Calculated properties

compound  symmetry  theory  calculated bandgap [eV]
Y2GeI2  R-3m  QSGW  0.78